PbAl2B2O7 (R32) by SevenNet-l3i5 (machine-learned potential) => Voigt–Reuss–Hill shear modulus 29.33 GPa, isotropic Young's modulus in the Voigt–Reuss–Hill (VRH) scheme 79.77 GPa, c11 172.3 GPa, c12 60.71 GPa, c13 64.94 GPa, c33 133.6 GPa
BiSb7 (R3m) by DFT (PBE) => Voigt–Reuss–Hill shear modulus 20.32 GPa, isotropic Young's modulus in the Voigt–Reuss–Hill (VRH) scheme 50.74 GPa, c11 82.97 GPa, c12 23.52 GPa, c13 21.01 GPa, c33 34.41 GPa